DFT results

AFQMC on cohesion (with the RPA's size correction) run on rutile GeO2 (P42/mnm) finished: cohesive energy by AFQMC = 5.07 eV per atom, share of the cohesive energy that comes from correlation = 44 % [measured: cohesive energy 340.9 kcal/mol (rutile)]
AFQMC on cohesion (with the RPA's size correction) run on AlB4O6N (F-43m, No. 216) finished: cohesive energy by AFQMC = 6.73 eV per atom, share of the cohesive energy that comes from correlation = 28 %
AFQMC on cohesion (with the RPA's size correction) run on AlMg2NaS4 (I-4, No. 82) finished: cohesive energy by AFQMC = 4.02 eV per atom, share of the cohesive energy that comes from correlation = 29 %
AFQMC on cohesion (with the RPA's size correction) run on beta-molybdenum disilicide finished: cohesive energy by AFQMC = 5.93 eV per atom, share of the cohesive energy that comes from correlation = 72 %
AFQMC on cohesion (with the RPA's size correction) run on MgNaPS4 (I-4, No. 82) finished: cohesive energy by AFQMC = 3.57 eV per atom, share of the cohesive energy that comes from correlation = 40 %
AFQMC on cohesion (with the RPA's size correction) run on BeB2O4 (P21/m) finished: cohesive energy by AFQMC = 6.52 eV per atom, share of the cohesive energy that comes from correlation = 26 %
AFQMC on cohesion (with the RPA's size correction) run on ZrNbN3 (R3c) finished: cohesive energy by AFQMC = 6.90 eV per atom, share of the cohesive energy that comes from correlation = 47 %
AFQMC on cohesion (with the RPA's size correction) run on NaSbN2 (I-42d, No. 122) finished: cohesive energy by AFQMC = 3.31 eV per atom, share of the cohesive energy that comes from correlation = 68 %
AFQMC on cohesion (with the RPA's size correction) run on BiGeSbO6 (P312) finished: cohesive energy by AFQMC = 4.50 eV per atom, share of the cohesive energy that comes from correlation = 54 %
AFQMC on cohesion (with the RPA's size correction) run on beta-silicon nitride finished: cohesive energy by AFQMC = 6.09 eV per atom, share of the cohesive energy that comes from correlation = 36 % [measured: Si3N4 (hexagonal): cohesive energy 5.93 eV per atom (atomization energy from thermochemical data at 298 K)]
AFQMC on cohesion (with the RPA's size correction) run on rock-salt NaCl (Fm-3m) finished: cohesive energy by AFQMC = 3.38 eV per atom, share of the cohesive energy that comes from correlation = 25 % [measured: cohesive energy 3.4 eV per atom (rock-salt)]
AFQMC on cohesion (with the RPA's size correction) run on CdHgO2 (R-3m, No. 166) finished: cohesive energy by AFQMC = 2.64 eV per atom, share of the cohesive energy that comes from correlation = 66 %
AFQMC on cohesion (with the RPA's size correction) run on LiGeBO3 (Cc, No. 9) finished: cohesive energy by AFQMC = 5.41 eV per atom, share of the cohesive energy that comes from correlation = 33 %
AFQMC on cohesion (with the RPA's size correction) run on tetragonal cesium bifluoride finished: cohesive energy by AFQMC = 3.62 eV per atom, share of the cohesive energy that comes from correlation = 32 %
AFQMC on cohesion (with the RPA's size correction) run on LiBSe2O8 (P-4, No. 81) finished: cohesive energy by AFQMC = 4.15 eV per atom, share of the cohesive energy that comes from correlation = 51 %
AFQMC on cohesion (with the RPA's size correction) run on Be3WN4 (P63mc) finished: cohesive energy by AFQMC = 5.79 eV per atom, share of the cohesive energy that comes from correlation = 42 %
AFQMC on cohesion (with the RPA's size correction) run on BaCd2As2O8 (R-3, No. 148) finished: cohesive energy by AFQMC = 4.31 eV per atom, share of the cohesive energy that comes from correlation = 47 %
AFQMC on cohesion (with the RPA's size correction) run on MoBeN2 (R3m, No. 160) finished: cohesive energy by AFQMC = 5.86 eV per atom, share of the cohesive energy that comes from correlation = 61 %
AFQMC on cohesion (with the RPA's size correction) run on BeCN2 (I-4m2, No. 119) finished: cohesive energy by AFQMC = 5.68 eV per atom, share of the cohesive energy that comes from correlation = 36 %
AFQMC on cohesion (with the RPA's size correction) run on tetragonal lead(II) oxide finished: cohesive energy by AFQMC = 4.30 eV per atom, share of the cohesive energy that comes from correlation = 55 % [measured: cohesive energy 3.4214 eV per atom (red, 0 K)]
AFQMC on cohesion (with the RPA's size correction) run on B4C (Cm) finished: cohesive energy by AFQMC = 6.43 eV per atom, share of the cohesive energy that comes from correlation = 26 % [measured: B4C (rhombohedral, R-3m): cohesive energy 6.36 eV per atom (atomization energy from thermochemical data at 298 K)]
AFQMC on cohesion (with the RPA's size correction) run on yttrium oxycyanamide (Fmmm, No. 69) finished: cohesive energy by AFQMC = 6.78 eV per atom, share of the cohesive energy that comes from correlation = 32 %
AFQMC on cohesion (with the RPA's size correction) run on NaScGaZr2N5 (P3m1) finished: cohesive energy by AFQMC = 5.91 eV per atom, share of the cohesive energy that comes from correlation = 41 %
AFQMC on cohesion (with the RPA's size correction) run on ZrGaScZnN4 (R3m, No. 160) finished: cohesive energy by AFQMC = 5.48 eV per atom, share of the cohesive energy that comes from correlation = 43 %